Calculated properties

We ran a collision-limit estimate on ωB97M(2)//PBE0-D3(BJ) with Lindemann falloff on the gas-phase reaction Al(EtCp)(CH3)2 → Al(CH3)2 + EtCp (remark: not checked against measurements) and found that its log10 of an upper bound on the rate constant in s⁻¹ (300 °C, in 100 Pa of N2) is -10.9.